DFT results

HSE06 run on ordered Mg₀.₂₅Cd₀.₇₅Se₀.₇₅Te₀.₂₅ (P3m1) finished: calculated largest spacing between adjacent energy levels near the Fermi level = 1.165 eV, calculated gap between the highest occupied and lowest unoccupied levels = 1.165 eV